DFT results

Hg3MnO2F6 (space group P-3m1)
functional: r2SCAN+U+rVV10
electrons per atom (filled shells, F 2p): 5.6
band centre from the valence band top (filled shells, F 2p): -2.95 eV

TlCuSnCl6 (space group P-31c)
functional: r2SCAN+rVV10
electrons per atom (filled shells, Tl 6s): 2.0
band centre from the valence band top (filled shells, Tl 6s): -4.69 eV
electrons per atom (filled shells, Tl 6p): 0.7
electrons per atom (filled shells, Cu 3d): 9.8
band centre from the valence band top (filled shells, Cu 3d): -0.61 eV
electrons per atom (filled shells, Sn 5s): 0.9

CuMnLaGe2 (space group I-4m2, no. 119)
functional: r2SCAN
electrons per atom (filled shells, La 5d): 2.2
band centre from the Fermi level (filled shells, La 5d): -2.73 eV
electrons per atom (filled shells, La 4f): 0.2
band centre from the Fermi level (filled shells, La 4f): -1.89 eV
electrons per atom (filled shells, Mn 3d): 5.6
band centre from the Fermi level (filled shells, Mn 3d): -3.25 eV

Mg9Si5 (space group R32, no. 155)
functional: r2SCAN
electrons per atom (filled shells, Si 3p): 4.3
band centre from the valence band top (filled shells, Si 3p): -2.71 eV